DFT results

[DFT-PBEsol] MoNbSi (Pnma, orthorhombic): lowest optical phonon at the zone centre (negative if imaginary) = 108.4 cm⁻¹
[DFT-PBEsol] BeZnTe2 (Pmc21): volume = 24.8 Å³/atom
[DFT (LDA)] ZrHf2S4Se2 (P-3m1, trigonal), neutral Zr antisite on the Hf site, 36-atom supercell: calculated gap between filled and empty levels = 0.065 eV
[DFT-PBEsol] Mg6VFeO8 (P4/mmm), neutral Mg vacancy (site 1 of 3), 32-atom cell: density of states within about 0.4 eV of the Fermi level = 0.283 states/eV per atom, spin polarisation near the Fermi level = 32.28 %, net spin moment of the cell = 12.1 μB, largest spin moment on one atom = 3.238 μB
[DFT-HSE06] Sc2PtPd (P4/mmm), neutral Pd-on-Pt antisite, 32-atom cell: density of states within about 0.4 eV of the Fermi level = 0.482 states/eV per atom
[rev-vdW-DF2] Sn2Ge2SeTe3 (R3m), Au substituting for Ge (next to 3 Se and 3 Te), 1 in 8: substitution energy = 1.02 eV
[CHGNet 0.3.0 (machine-learned potential)] (010)-oriented UAs2 surface (Pnma, orthorhombic), film thickness 3.8 Å: surface energy = 0.72 J/m2
[DFT-r2SCAN] Y2C3N6 (C2/m, monoclinic), Ge-on-N substitution (site 3 of 3), sublattice concentration 1/18: net spin moment of the cell = 1 μB, largest spin moment on one atom = 0.086 μB